Task: estimate the PET-OMat-S (machine-learned potential) result for Y₂C₃N₆ in C2/m (remark: without LO-TO splitting).
Answer: highest zone-center phonon frequency 2084 cm-1

Q: What does SevenNet-0 (machine-learned potential) give for Zr₂Ag₂Tl₃Sn in Fmmm (remark: without LO-TO splitting)?
A: The highest zone-center phonon frequency is 138 cm-1.

Task: estimate the MACE-MPA-0 (machine-learned potential) result for FeCo5Zn2 in I4/mmm (remark: without LO-TO splitting).
Answer: highest zone-center phonon frequency 250 cm-1

Task: estimate the HSE06 result for ordered ZnGa₀.₅Al₀.₅ in C2/m (remark: doubtful: it relaxed to a cell whose proportions differ from the given one's by over 8%; without LO-TO splitting).
Answer: highest zone-center phonon frequency 260 cm-1